Simulation summary

r2SCAN with a full core hole predicts that the O atom (of those within 4 Å) whose 1s level changes most at an O vacancy (charge +2) in amorphous In-Ga-Zn oxide (In:Ga:Zn = 3:1:1) (remark: such values missed their lab check; a learned potential made the glass; some sites aren't minima in HSE06; some sites include a lasting rearrangement of the glass) has a centroid of the O K-edge absorption (over 528 to 548 eV, with 1 eV broadening, calibrated to ZnO's measured peak, mean over 16 sites) of 538.39 eV, a centroid of the O K-edge absorption (over 528 to 548 eV, with 1 eV broadening, calibrated to ZnO's measured peak, lowest of 16 sites) of 537.80 eV, a centroid of the O K-edge absorption (over 528 to 548 eV, with 1 eV broadening, calibrated to ZnO's measured peak, highest of 16 sites) of 538.86 eV, a scatter (1σ) of the centroid of the O K-edge absorption (over 16 sites) of 0.26 eV, a centroid of the O K-edge absorption (over 528 to 548 eV, with 1 eV broadening, calibrated to ZnO's measured peak, mean over the 3 sites where it's bonded to 2 In and 1 Ga) of 538.28 eV and a centroid of the O K-edge absorption (over 528 to 548 eV, with 1 eV broadening, calibrated to ZnO's measured peak, mean over the 3 sites where it's bonded to 3 In) of 538.08 eV. r²SCAN gives an In atom (with a share of the trapped electrons; neighbours O at 2.12, 2.16 and 2.19 Å; nearest metal Zn at 2.78 Å; 2.99 Å from the defect) at interstitial H (charge -1; as a hydroxyl; nearest metals Zn at 2.5 Å, In at 2.6 Å, In at 2.8 Å, In at 2.9 Å and In at 2.9 Å) in amorphous In-Zn mixed oxide with a molar In-to-Zn ratio of 5:1 (remark: a learned potential made the glass; it may ionize in a larger cell; metals trap two of the electrons, and in HSE06 such forms are almost never as stable as charge +1; includes a lasting rearrangement of the glass) a gain of s electrons in the atom's sphere (relative to the same atom without the defect) of 0.15. CCSD(T)//ωB97X-D3(BJ) predicts that the gas-phase dissociation Te(vinyl)2 → Te(vinyl) + C2H3 (remark: not checked against measurements) has a bond dissociation energy at 0 K of 2.60 eV. transition-state theory on rev-vdW-DF2//r2SCAN+rVV10 predicts that the reaction [C4H9S]* + SiH2(NEt2)2 → NEt2* + [C4H9S]SiH2(NEt2) (SiH2(NEt2)2 = bis(diethylamino)silane) at a full inhibitor layer of butanethiol (bound by BuSH → C4H9S* + ½ H2; 5.9 per nm²) on bare Mo(110) (1.54 nm² cell, gas at 10 Pa) (remark: not checked against measurements; a structure isn't fully relaxed; from a constrained structure, not a true saddle; the final products' energy is unknown; with estimated vibrations) has a log10 of the net rate per site in s⁻¹, ignoring competing reactions (150 °C) of -87.4, a log10 of the net rate per site in s⁻¹, ignoring competing reactions (250 °C) of -71.4 and a log10 of the net rate per site in s⁻¹, ignoring competing reactions (350 °C) of -60.4. r²SCAN gives an O vacancy with added 2 H near the interface of amorphous Al2O3 on amorphous InGaZn4O7 (0.2 Å into the amorphous Al2O3 from interface 1) (remark: one site in one model; the passivant doesn't stay bonded at the defect; this method missed its lab check) a O-H bond length (charge state +4) of 0.987 Å, a harmonic O-H stretch wavenumber (charge state +4) of 3226 cm-1, an anharmonic O-H stretch wavenumber (charge state +4) of 2898 cm-1, a harmonic O-D stretch wavenumber (charge state +4) of 2349 cm-1 and an anharmonic O-D stretch wavenumber (charge state +4) of 2176 cm-1. PBE0-D3(BJ)//ωB97X-D3(BJ) gives the gas-phase dissociative electron attachment e⁻ + InMe(NiPr2) → InMe⁻ + NiPr2 (remark: not checked against measurements) a thermochemical threshold energy at 0 K of 0.78 eV. PBE0-D3(BJ) on r2SCAN+rVV10 geometries predicts that the reaction Si-Si + NH3 → Si-NH2 + H-Si of one molecule with one Si-Si bond in amorphous SiC:H with a hydrogen content of 42 at.% (simulation cell Si₄₀C₄₄H₆₀) (at one 2.39 Å bond picked for a low product, with the attacked Si bonded to 1 H, 2 C and 1 Si, and the leaving Si to 2 C and 2 Si at angles of 95°, 115° and 130° to the bond) (remark: the same calculation in r2SCAN+rVV10 missed its lab check on reaction energies; the glass is a bond-switching model) has a reaction energy (from the free gas and the empty glass, negative if favourable) of -0.29 eV. PBEsol gives HfO₂:Sn (polar orthorhombic, Pca2_1) with Sn on 6.25% of cation sites and 1.56% of O sites vacant, the vacancies uncompensated (stress-free, one quasi-random Hf30Sn2O63 cell) (remark: not checked against measurements) a lattice constant a of 5.241 Å, a lattice constant b of 5.010 Å and a lattice constant c of 5.055 Å. transition-state theory on r2SCAN+rVV10 gives the reaction H* + H* → H2(g) (recombinative desorption) at the two atoms of one dimer (Si-H and Si-H) on H-covered Ge(001)-2×1, with its top layer of Si (2.56 nm² cell) (remark: this method missed its lab check on barriers) a log10 of the rate constant of crossing the barrier in s⁻¹ (300 °C) of -9.1, a log10 of the rate constant of crossing the barrier in s⁻¹ (400 °C) of -5.7 and a log10 of the rate constant of crossing the barrier in s⁻¹ (500 °C) of -3.2. PBE0-D3(BJ)//ωB97X-D3(BJ) predicts that gas-phase dissociative attachment (e + SnF₃(OH) → OH⁻ + SnF₃) (remark: not checked against measurements) has a thermochemical threshold energy at 0 K of 1.90 eV. r2SCAN+rVV10 gives the reaction Mo(MeCp)(CO)2(NO) → Mo(MeCp)(CO)2* + NO* (Mo(MeCp)(CO)2(NO) = dicarbonyl(methylcyclopentadienyl)(nitrosyl)molybdenum) on Ru (0001), bare (1.01 nm² cell) a Mo-N distance at the transition state (a bond that the reaction breaks) of 2.64 Å and a lower bound on the transition state's imaginary frequency of 267 cm-1. scalar-relativistic r2SCAN predicts that the isolated neutral Nb–Ir diatomic system (lowest electronic state found, head-on collision, by centre-of-mass energy) (remark: not checked against measurements; lacks spin-orbit coupling, which matters here) has a distance of closest approach (at 1 eV) of 1.669 Å, a distance of closest approach (at 3 eV) of 1.629 Å, a distance of closest approach (at 10 eV) of 1.529 Å, a distance of closest approach (at 30 eV) of 1.379 Å and a distance of closest approach (at 100 eV) of 1.163 Å.